First-principles data

With r²SCAN+U, we obtain for MoFeO4 (space group P-42_1m, no. 113) a volume of 11 Å³ per atom.
Calculations on In2Fe4NaSbO12 (space group R3, no. 146) with r²SCAN+U yield a largest atomic moment of 4.00 μB, a magnetisation of 0.00 T and a lead of parallel spins over the best other order of -115 meV per magnetic atom.
With r²SCAN+rVV10, we obtain for Y2ScNi2Bi5 (space group Pm) a density of 9.00 g/cm³, an energy above competing phases of 24 meV/atom, a cohesive energy of 4.19 eV/atom and a states at Fermi level of 0.07 per eV per atom.
Calculations on RuBiO4 (space group P1, no. 1) with DFT-HSE06 yield a theoretical band gap of 1.7 eV.
With DFT-PBEsol, we obtain for Mo2Nb2Ba3O12 (space group Ama2, no. 40) a net magnetic moment of 0.0 μB per atom.
Calculations on Y2SrBaS5 (space group P2_1/m, no. 11) with DFT-r2SCAN yield a volume of 27 Å³ per atom.
Calculations on SnTl2Cl6 (space group Fm-3m, no. 225) with DFT-r2SCAN yield a density of 4.88 g/cm³, an energy above competing phases of -63 meV/atom and a cohesive energy of 2.94 eV/atom.
Calculations on ZrInMgN3 (space group P2_1, no. 4) with DFT-r2SCAN yield a volume of 15 Å³ per atom.
With r²SCAN+U, we obtain for Cr2Al2FeCu5O10 (space group C2/m, no. 12) (remark: with a gain too small to trust) a twist of the spin spiral of 208 ° per nm, a period of the spin spiral of 17 Å and an angle from collinear of the spiral's nearest spins that turn of 61 °.
Calculations on AlFe2ThC (space group Cmcm, no. 63) with DFT-r2SCAN yield a largest atomic moment of 2.25 μB, a magnetisation of 0.00 T, a size of the spin polarisation at Fermi level of 0.00 % and a lead of parallel spins over the best other order of -113 meV per magnetic atom.
When Ba3N2 (phase not stated) is measured, the formation enthalpy is -86.9 kcal/mol (298 K). With the learned potential PET-MAD, at its own relaxed structure and not DFT's, we obtain for Ba3N2 (space group Fddd, no. 70) a volume in a learned potential, at its own relaxed structure of 28.13 Å³ per atom, a formation energy in a learned potential, at its own relaxed structures of -0.554 eV per atom and an energy above rivals in a learned potential, at its own relaxed structures of 63 meV per atom.
Calculations on Ni3ZnS4 (space group Pca2_1, no. 29) with r²SCAN+rVV10 yield a density of 4.84 g/cm³, an energy above competing phases of 68 meV/atom, a cohesive energy of 4.14 eV/atom and a states at Fermi level of 0.28 per eV per atom.
Calculations on Au2Ir2Te5 (space group R-3m) with r²SCAN+rVV10 yield a volume of 23 Å³ per atom.
Calculations on Ca2TiReO6 (space group P21/c) with DFT-HSE06 yield a formation energy of -2.7 eV per atom.
With r²SCAN+rVV10, we obtain for SnOHBr (space group Pbam, no. 55) a volume of 18 Å³ per atom.
With r²SCAN+U, we obtain for ScCoNiZnO5 (space group P3m1, no. 156) a theoretical least direct gap of 0.74 eV.